First-principles data

According to rev-vdW-DF2, the reaction PH* → H* + P* on Ru(0001) (remark: not checked against measurements) has a surface reaction energy ΔE, each adsorbate in its own cell of -0.60 eV.

According to optB88-vdW//rev-vdW-DF2, the reaction MoHOF3* → MoOF3* + H* on Mo(110) (remark: this method puts whole depositions too far uphill) has a surface reaction energy ΔE, each adsorbate in its own cell of -0.67 eV.